DFT results

According to rev-vdW-DF2, solid CH3BCl5NSi (SMILES CN(B(Cl)Cl)[Si](Cl)(Cl)Cl) (molecular crystal, space group P21/m, 2 formula units per primitive cell) has a shortest non-bonded Cl...H distance between molecules of 2.92 angstrom.